First-principles data

[GLLB-SC] monoclinic GeBiSbTe₄ [No. 11]: calculated band gap = 0.7 eV; vs experimental value: GeBiSbTe4 (trigonal, R-3m): band gap 0.2 eV